Calculated properties

Task: estimate the r2SCAN result for Mg₂Pt₅Si₃ in Cmc2₁.
Answer: resistivity times mean free path along worst axis 42.7 ×10⁻¹⁶ Ω m²

Q: What does r2SCAN give for MgIr₆Si₄ in P-6m2?
A: The resistivity times mean free path along worst axis is 22.2 ×10⁻¹⁶ Ω m².